Relaxed structures from a DFT study of these cases:
- the Mn-C pair (Mn on Ir's site and interstitial C) in Ir (Fm-3m); 108-site supercell
- Mn on Ir's site in Ir (Fm-3m); 108-site supercell
- interstitial C in Ir (Fm-3m); 108-site supercell

They can include metastable forms, forms that only their symmetry keeps from distorting, and reference structures, such as a clean host or a free molecule. Many lattices were held, and may come from another functional. Learned potentials proposed many of the starting structures, and made any amorphous part.

A supercell with Mn in place of Ir (107 Ir and 1 Mn atoms, net moment 1.6 μB), relaxed in r2SCAN:
108
Lattice="0 -11.5579 0 -11.5579 0 0 0 0 -11.5579" pbc="T T T"
Ir 0 -11.55 -11.55
Ir -9.639 -9.632 -11.55
Ir -1.919 -9.632 -11.55
Ir 0 -7.713 -11.55
Ir -9.639 -11.55 -9.632
Ir -1.919 -11.55 -9.632
Ir -7.712 -9.632 -9.632
Ir -3.845 -9.632 -9.632
Mn 0 -9.632 -9.632
Ir -9.639 -7.713 -9.632
Ir -5.779 -7.705 -9.632
Ir -1.919 -7.713 -9.632
Ir -7.703 -5.777 -9.632
Ir -3.855 -5.777 -9.632
Ir 0 -5.786 -9.632
Ir -9.632 -3.853 -9.632
Ir -5.779 -3.853 -9.632
Ir -1.926 -3.853 -9.632
Ir -7.703 -1.929 -9.632
Ir -3.855 -1.929 -9.632
Ir 0 -1.919 -9.632
Ir -5.779 0 -9.632
Ir 0 -11.55 -7.713
Ir -9.639 -9.632 -7.713
Ir -5.779 -9.632 -7.705
Ir -1.919 -9.632 -7.713
Ir -7.707 -7.705 -7.705
Ir -3.851 -7.705 -7.705
Ir 0 -7.713 -7.713
Ir -9.632 -5.781 -7.705
Ir -5.779 -5.778 -7.704
Ir -1.926 -5.781 -7.705
Ir -7.704 -3.853 -7.704
Ir -3.853 -3.853 -7.704
Ir 0 -3.853 -7.705
Ir -9.632 -1.925 -7.705
Ir -5.779 -1.927 -7.704
Ir -1.926 -1.925 -7.705
Ir -7.707 0 -7.705
Ir -3.851 0 -7.705
Ir -7.703 -9.632 -5.777
Ir -3.855 -9.632 -5.777
Ir 0 -9.632 -5.786
Ir -9.632 -7.705 -5.781
Ir -5.779 -7.704 -5.778
Ir -1.926 -7.705 -5.781
Ir -7.706 -5.78 -5.78
Ir -3.852 -5.78 -5.78
Ir 0 -5.777 -5.777
Ir -9.63 -3.853 -5.778
Ir -5.779 -3.853 -5.779
Ir -1.928 -3.853 -5.778
Ir -7.706 -1.926 -5.78
Ir -3.852 -1.926 -5.78
Ir 0 -1.929 -5.777
Ir -9.632 0 -5.781
Ir -5.779 -0.002 -5.778
Ir -1.926 0 -5.781
Ir -9.632 -9.632 -3.853
Ir -5.779 -9.632 -3.853
Ir -1.926 -9.632 -3.853
Ir -7.704 -7.704 -3.853
Ir -3.853 -7.704 -3.853
Ir 0 -7.705 -3.853
Ir -9.63 -5.778 -3.853
Ir -5.779 -5.779 -3.853
Ir -1.928 -5.778 -3.853
Ir -7.705 -3.853 -3.853
Ir -3.853 -3.853 -3.853
Ir 0 -3.853 -3.853
Ir -9.63 -1.927 -3.853
Ir -5.779 -1.927 -3.853
Ir -1.928 -1.927 -3.853
Ir -7.704 -0.002 -3.853
Ir -3.853 -0.002 -3.853
Ir 0 0 -3.853
Ir -7.703 -9.632 -1.929
Ir -3.855 -9.632 -1.929
Ir 0 -9.632 -1.919
Ir -9.632 -7.705 -1.925
Ir -5.779 -7.704 -1.927
Ir -1.926 -7.705 -1.925
Ir -7.706 -5.78 -1.926
Ir -3.852 -5.78 -1.926
Ir 0 -5.777 -1.929
Ir -9.63 -3.853 -1.927
Ir -5.779 -3.853 -1.927
Ir -1.928 -3.853 -1.927
Ir -7.706 -1.926 -1.926
Ir -3.852 -1.926 -1.926
Ir 0 -1.929 -1.929
Ir -9.632 0 -1.925
Ir -5.779 -0.002 -1.927
Ir -1.926 0 -1.925
Ir -5.779 -9.632 0
Ir -7.707 -7.705 0
Ir -3.851 -7.705 0
Ir -9.632 -5.781 0
Ir -5.779 -5.778 -0.002
Ir -1.926 -5.781 0
Ir -7.704 -3.853 -0.002
Ir -3.853 -3.853 -0.002
Ir 0 -3.853 0
Ir -9.632 -1.925 0
Ir -5.779 -1.927 -0.002
Ir -1.926 -1.925 0
Ir -7.707 0 0
Ir -3.851 0 0

A supercell with Mn in place of Ir and interstitial C (1 C, 107 Ir and 1 Mn atoms, net moment 2 μB), relaxed in r2SCAN:
109
Lattice="0 -11.5579 0 -11.5579 0 0 0 0 -11.5579" pbc="T T T"
Ir -5.779 -9.632 -11.556
Ir 0 -3.853 -11.556
Mn 0 -9.632 -9.739
Ir -9.624 -7.697 -9.658
Ir -1.934 -7.697 -9.658
Ir -9.624 -0.008 -9.658
Ir -1.934 -0.008 -9.658
Ir -7.704 -9.632 -9.646
Ir -3.854 -9.632 -9.646
Ir -5.779 -7.701 -9.639
Ir -7.695 -5.769 -9.633
Ir -3.863 -5.769 -9.633
Ir 0 -5.777 -9.646
Ir -9.627 -3.853 -9.639
Ir -5.779 -3.853 -9.629
Ir -1.931 -3.853 -9.639
Ir -7.695 -1.936 -9.633
Ir -3.863 -1.936 -9.633
Ir 0 -1.928 -9.646
Ir -5.779 -0.004 -9.639
Ir -9.536 -9.632 -7.718
Ir -5.779 -9.632 -7.71
Ir -2.022 -9.632 -7.718
C 0 -9.632 -7.689
Ir -7.701 -7.7 -7.707
Ir -3.857 -7.7 -7.707
Ir 0 -7.609 -7.718
Ir -9.626 -5.774 -7.707
Ir -5.779 -5.784 -7.705
Ir -1.931 -5.774 -7.707
Ir -7.71 -3.853 -7.705
Ir -3.848 -3.853 -7.705
Ir 0 -3.853 -7.71
Ir -9.626 -1.931 -7.707
Ir -5.779 -1.922 -7.705
Ir -1.931 -1.931 -7.707
Ir 0 -0.096 -7.718
Ir -7.701 -0.005 -7.707
Ir -3.857 -0.005 -7.707
Ir -7.689 -9.632 -5.764
Ir -3.869 -9.632 -5.764
Ir -9.607 -7.681 -5.756
Ir -5.779 -7.7 -5.776
Ir -1.951 -7.681 -5.756
Ir -7.7 -5.774 -5.781
Ir -3.857 -5.774 -5.781
Ir 0 -5.763 -5.764
Ir -9.627 -3.853 -5.776
Ir -5.779 -3.853 -5.783
Ir -1.931 -3.853 -5.776
Ir -7.7 -1.931 -5.781
Ir -3.857 -1.931 -5.781
Ir 0 -1.942 -5.764
Ir -9.607 -0.024 -5.756
Ir -5.779 -0.005 -5.776
Ir -1.951 -0.024 -5.756
Ir 0 -9.632 -5.674
Ir -5.779 -5.775 -3.852
Ir -7.702 -3.853 -3.852
Ir -3.856 -3.853 -3.852
Ir -5.779 -1.93 -3.852
Ir -9.624 -9.632 -3.841
Ir -5.779 -9.632 -3.849
Ir -1.934 -9.632 -3.841
Ir -7.7 -7.703 -3.849
Ir -3.858 -7.703 -3.849
Ir 0 -7.697 -3.841
Ir -9.629 -5.773 -3.849
Ir -1.929 -5.773 -3.849
Ir 0 -3.853 -3.849
Ir -9.629 -1.932 -3.849
Ir -1.929 -1.932 -3.849
Ir -7.7 -0.002 -3.849
Ir -3.858 -0.002 -3.849
Ir 0 -0.008 -3.841
Ir -7.7 -9.632 -1.933
Ir -3.858 -9.632 -1.933
Ir 0 -9.632 -1.918
Ir -9.626 -7.699 -1.922
Ir -5.779 -7.705 -1.927
Ir -1.932 -7.699 -1.922
Ir -7.705 -5.779 -1.925
Ir -3.853 -5.779 -1.925
Ir 0 -5.773 -1.933
Ir -9.632 -3.853 -1.927
Ir -5.779 -3.853 -1.929
Ir -1.926 -3.853 -1.927
Ir -7.705 -1.927 -1.925
Ir -3.853 -1.927 -1.925
Ir 0 -1.932 -1.933
Ir -9.626 -0.006 -1.922
Ir -5.779 0 -1.927
Ir -1.932 -0.006 -1.922
Ir 0 -11.555 -0.004
Ir -9.635 -9.632 -0.004
Ir -1.923 -9.632 -0.004
Ir -7.704 -7.705 -0.005
Ir -3.854 -7.705 -0.005
Ir 0 -7.709 -0.004
Ir -9.631 -5.778 -0.005
Ir -5.779 -5.776 -0.004
Ir -1.927 -5.778 -0.005
Ir -7.702 -3.853 -0.004
Ir -3.856 -3.853 -0.004
Ir -9.631 -1.928 -0.005
Ir -5.779 -1.929 -0.004
Ir -1.927 -1.928 -0.005
Ir -7.704 -0.001 -0.005
Ir -3.854 -0.001 -0.005

A supercell with Mn in place of Ir and interstitial C (1 C, 107 Ir and 1 Mn atoms, net moment 1.9 μB), relaxed in r2SCAN:
109
Lattice="0 -11.5579 0 -11.5579 0 0 0 0 -11.5579" pbc="T T T"
Ir 0 -11.555 -11.555
Ir -1.923 -9.632 -11.555
Ir -3.852 -7.705 -11.557
Ir -9.632 -1.925 -11.557
Ir -7.687 -9.658 -9.658
Mn -0.024 -9.656 -9.656
Ir -9.644 -7.718 -9.737
Ir -0.026 -5.76 -9.658
Ir -7.674 -5.748 -9.657
Ir -1.923 -11.555 -9.632
Ir -3.846 -9.638 -9.638
Ir -5.769 -7.707 -9.641
Ir -1.933 -7.709 -9.643
Ir -3.857 -5.769 -9.638
Ir -9.633 -3.843 -9.641
Ir -5.771 -3.845 -9.632
Ir -1.931 -3.848 -9.632
Ir -7.696 -1.931 -9.638
Ir -3.857 -1.931 -9.629
Ir -0.007 -1.919 -9.638
Ir -9.636 -0.007 -9.643
Ir -5.774 -0.004 -9.632
Ir -3.852 -11.557 -7.705
Ir -9.644 -9.737 -7.718
Ir -5.769 -9.641 -7.707
Ir -1.933 -9.643 -7.709
C -9.637 -7.71 -7.71
Ir -7.601 -7.706 -7.706
Ir -3.85 -7.705 -7.705
Ir -0.105 -7.718 -7.718
Ir -5.77 -5.771 -7.705
Ir -1.935 -5.773 -7.705
Ir -9.632 -5.674 -7.706
Ir -3.853 -3.855 -7.703
Ir -7.697 -3.844 -7.705
Ir -0.009 -3.843 -7.707
Ir -9.631 -1.924 -7.705
Ir -5.781 -1.927 -7.703
Ir -1.925 -1.925 -7.705
Ir -7.7 -0.008 -7.705
Ir -0.012 -0.007 -7.709
Ir -0.026 -9.658 -5.76
Ir -3.857 -9.638 -5.769
Ir -5.77 -7.705 -5.771
Ir -1.935 -7.705 -5.773
Ir -7.681 -5.754 -5.754
Ir -3.851 -5.774 -5.774
Ir -9.631 -3.844 -5.771
Ir -5.774 -3.847 -5.778
Ir -1.933 -3.848 -5.778
Ir -7.7 -1.925 -5.774
Ir -3.852 -1.926 -5.783
Ir -0.006 -1.931 -5.769
Ir -9.631 -0.008 -5.773
Ir -5.774 -0.007 -5.778
Ir -1.933 -0.007 -5.78
Ir -7.674 -9.657 -5.748
Ir -9.632 -7.706 -5.674
Ir -0.026 -5.748 -5.748
Ir -3.853 -7.703 -3.855
Ir -3.854 -3.85 -3.85
Ir -9.63 -1.927 -3.855
Ir -5.777 -1.927 -3.85
Ir -1.931 -1.927 -3.85
Ir -3.853 -0.005 -3.85
Ir -9.633 -9.641 -3.843
Ir -5.771 -9.632 -3.845
Ir -1.931 -9.632 -3.848
Ir -7.697 -7.705 -3.844
Ir -0.009 -7.707 -3.843
Ir -9.631 -5.771 -3.844
Ir -5.774 -5.778 -3.847
Ir -1.933 -5.778 -3.848
Ir -7.704 -3.847 -3.847
Ir 0 -3.845 -3.845
Ir -7.704 -0.007 -3.848
Ir -0.001 -0.004 -3.848
Ir -9.632 -11.557 -1.925
Ir -7.696 -9.638 -1.931
Ir -3.857 -9.629 -1.931
Ir -0.007 -9.638 -1.919
Ir -9.631 -7.705 -1.924
Ir -5.781 -7.703 -1.927
Ir -1.925 -7.705 -1.925
Ir -7.7 -5.774 -1.925
Ir -3.852 -5.783 -1.926
Ir -0.006 -5.769 -1.931
Ir -9.63 -3.855 -1.927
Ir -5.777 -3.85 -1.927
Ir -1.931 -3.85 -1.927
Ir -11.555 -1.931 -1.931
Ir -7.709 -1.926 -1.926
Ir -3.851 -1.924 -1.924
Ir -5.776 -0.005 -1.927
Ir -1.928 -0.002 -1.924
Ir -9.636 -9.643 -0.007
Ir -5.774 -9.632 -0.004
Ir -7.7 -7.705 -0.008
Ir -0.012 -7.709 -0.007
Ir -9.631 -5.773 -0.008
Ir -5.774 -5.778 -0.007
Ir -1.933 -5.78 -0.007
Ir -3.853 -3.85 -0.005
Ir -7.704 -3.848 -0.007
Ir -0.001 -3.848 -0.004
Ir -5.776 -1.927 -0.005
Ir -1.928 -1.924 -0.002
Ir -7.706 -0.007 -0.007
Ir -3.85 -0.002 -0.002

A supercell with Mn in place of Ir and interstitial C (1 C, 107 Ir and 1 Mn atoms, net moment 1.8 μB), relaxed in r2SCAN:
109
Lattice="0 -11.5579 0 -11.5579 0 0 0 0 -11.5579" pbc="T T T"
Ir -1.918 -9.632 -11.549
Ir -7.714 -9.632 -9.741
Ir -9.667 -7.687 -9.656
Ir -5.754 -7.681 -9.657
Ir -9.667 -0.018 -9.656
Ir -5.754 -0.024 -9.657
Ir -1.917 -11.556 -9.637
Ir -3.836 -9.632 -9.641
Mn -0.013 -9.632 -9.646
Ir -1.917 -7.707 -9.637
Ir -7.701 -5.764 -9.64
Ir -3.851 -5.77 -9.632
Ir -0.006 -5.781 -9.633
Ir -9.64 -3.853 -9.638
Ir -5.773 -3.853 -9.638
Ir -1.925 -3.853 -9.629
Ir -7.701 -1.941 -9.64
Ir -3.851 -1.935 -9.632
Ir -0.006 -1.925 -9.633
Ir -9.757 -9.632 -7.721
C -7.715 -9.632 -7.706
Ir -5.674 -9.632 -7.706
Ir -1.919 -9.632 -7.713
Ir -3.84 -7.698 -7.706
Ir -0.01 -7.702 -7.712
Ir -7.709 -7.601 -7.706
Ir -9.641 -5.772 -7.704
Ir -5.771 -5.769 -7.703
Ir -1.927 -5.782 -7.706
Ir -11.556 -3.853 -7.707
Ir -7.705 -3.853 -7.704
Ir -3.855 -3.853 -7.704
Ir -9.641 -1.933 -7.704
Ir -5.771 -1.936 -7.703
Ir -1.927 -1.924 -7.706
Ir -7.709 -0.105 -7.706
Ir -3.84 -0.008 -7.706
Ir -0.01 -0.003 -7.712
Ir -3.847 -9.632 -5.767
Ir -0.009 -9.632 -5.779
Ir -9.655 -7.682 -5.756
Ir -5.754 -7.68 -5.754
Ir -1.926 -7.699 -5.775
Ir -7.707 -5.77 -5.771
Ir -3.846 -5.775 -5.78
Ir -0.006 -5.769 -5.775
Ir -9.637 -3.853 -5.772
Ir -5.773 -3.853 -5.772
Ir -1.928 -3.853 -5.781
Ir -7.707 -1.935 -5.771
Ir -3.846 -1.931 -5.78
Ir -0.006 -1.936 -5.775
Ir -9.655 -0.023 -5.756
Ir -5.754 -0.025 -5.754
Ir -1.926 -0.006 -5.775
Ir -7.7 -9.632 -5.666
Ir -1.925 -9.632 -3.854
Ir -1.927 -5.776 -3.85
Ir -7.704 -3.853 -3.855
Ir -3.851 -3.853 -3.851
Ir -0.002 -3.853 -3.85
Ir -1.927 -1.929 -3.85
Ir -9.642 -9.632 -3.843
Ir -5.765 -9.632 -3.839
Ir -7.703 -7.696 -3.842
Ir -3.847 -7.703 -3.847
Ir -0.005 -7.706 -3.848
Ir -9.631 -5.772 -3.847
Ir -5.778 -5.773 -3.847
Ir -9.631 -1.933 -3.847
Ir -5.778 -1.932 -3.847
Ir -7.703 -0.01 -3.842
Ir -3.847 -0.003 -3.847
Ir -0.005 0 -3.848
Ir -1.926 -11.555 -1.924
Ir -11.556 -9.632 -1.92
Ir -7.701 -9.632 -1.93
Ir -3.857 -9.632 -1.928
Ir -9.638 -7.699 -1.925
Ir -5.773 -7.697 -1.926
Ir -1.926 -7.708 -1.924
Ir -7.706 -5.781 -1.925
Ir -3.849 -5.778 -1.925
Ir -0.003 -5.772 -1.931
Ir -9.627 -3.853 -1.927
Ir -5.782 -3.853 -1.927
Ir -1.928 -3.853 -1.927
Ir -7.706 -1.924 -1.925
Ir -3.849 -1.928 -1.925
Ir -0.003 -1.933 -1.931
Ir -9.638 -0.007 -1.925
Ir -5.773 -0.008 -1.926
Ir -0.005 -11.554 0
Ir -9.65 -9.632 -0.003
Ir -5.771 -9.632 -0.009
Ir -7.708 -7.697 -0.009
Ir -3.845 -7.704 -0.005
Ir -0.005 -7.71 0
Ir -9.632 -5.775 -0.006
Ir -5.778 -5.773 -0.006
Ir -1.927 -5.778 -0.003
Ir -7.705 -3.853 0.001
Ir -3.851 -3.853 -0.004
Ir -0.003 -3.853 -0.001
Ir -9.632 -1.93 -0.006
Ir -5.778 -1.932 -0.006
Ir -1.927 -1.927 -0.003
Ir -7.708 -0.008 -0.009
Ir -3.845 -0.001 -0.005
